Calculated properties

Calculations on electron-induced dipolar dissociation (DD) of an isolated GeO molecule into Ge⁺ and O⁻ with B2GP-PLYP-D3(BJ)//ωB97X-D3(BJ) (remark: not checked against measurements) yield a 0 K thermochemical threshold energy of 13.14 eV. Calculations on an H atom (nearest O at 0.972 and 2.65 Å; its O has Zn at 2.05 Å (which has 4 O), In at 2.30 Å (5 O), In at 2.33 Å (5 O)) at an O vacancy holding two H (charge +1; as one H on metal and a hydroxyl; the missing O was bonded to 2 In and 1 Ga; nearest metals Ga at 1.9 Å, In at 2.4 Å, In at 2.5 Å, Zn at 3.2 Å and Zn at 3.7 Å) in amorphous oxide with a metal composition of In:Ga:Zn = 5:1:6 with HSE06 on r2SCAN geometries (remark: a learned potential made the glass; this form is never the stable one in HSE06) yield a s-orbital spin population in the atom's PAW sphere of -0.003 electrons. With PBE0-D3(BJ), we obtain for the gas-phase reaction Sr(OAc)2 → Sr(OAc) + OAc a length of the Sr-O bond to the dissociating ligand before dissociation of 2.422 Å, a Wiberg-Mayer bond order to the leaving group (total) of 0.27, a Q$_{Bader}$(L), L = leaving ligand, reactant geometry of -0.85 e and a non-ZPE-corrected dissociation energy to fragments in their unrelaxed geometries of 536 kJ mol⁻¹. Calculations on the elementary step MoF$_5$* + * → MoF$_4$* + F* on Mo$_3$Si(110) with Si termination with harmonic transition-state theory on rev-vdW-DF2 (remark: this method missed its lab check on barriers; further bonds break past the saddle) yield a log10 of the forward rate constant in s⁻¹ at 200 °C of 11.0, a log10 of the forward rate constant in s⁻¹ at 300 °C of 11.4, a log10 of the forward rate constant in s⁻¹ at 400 °C of 11.7 and a log10 of the reactive sticking probability at 300 °C of 0.0.